Computed values

1. wurtzite gallium(III) nitride, gallium vacancy complexed with an oxygen-for-nitrogen substitution, charge -1, spin 1/2, about C1 symmetry, nucleus: Ga with 4 N at 1.92 to 1.95 Å, 1.93 Å from the atom with the most spin: HSE06 (remark: the isotropic part lacks core polarization) principal value of A(⁶⁹Ga) closest to zero -89.9 MHz, intermediate-magnitude principal value of the ⁶⁹Ga hyperfine tensor -98.4 MHz, largest-magnitude principal value of the ⁶⁹Ga hyperfine tensor -102 MHz
2. beta-gallia (C2/m, No. 12), interstitial hydrogen complexed with a nitrogen-for-oxygen substitution, charge +1, spin 1/2, on the O site with 3 Ga at a mean 1.87 Å, about C1 symmetry, nucleus: Ga with 3 O at 1.80 to 1.94 Å and 1 N at 1.87 Å, 1.87 Å from the atom with the most spin: HSE06 (remark: this charge is never the stable one; the isotropic part lacks core polarization) principal value of A(⁶⁹Ga) closest to zero -133 MHz, intermediate-magnitude principal value of the ⁶⁹Ga hyperfine tensor -141 MHz, largest-magnitude principal value of the ⁶⁹Ga hyperfine tensor -143 MHz
3. monoclinic indium gallium zinc oxide (P2/m, No. 10), oxygen–gallium divacancy, Ga and Zn ordered in rows, charge 0, spin 1/2, on the O site with 2 Ga and 2 Zn at a mean 1.99 Å, about C1 symmetry, nucleus: Ga with 5 O at 1.88 to 2.12 Å, 3.86 Å from the atom with the most spin: HSE06 (remark: the isotropic part lacks core polarization) principal value of A(⁶⁹Ga) closest to zero -8.19 MHz, intermediate-magnitude principal value of the ⁶⁹Ga hyperfine tensor -12.3 MHz, largest-magnitude principal value of the ⁶⁹Ga hyperfine tensor -12.8 MHz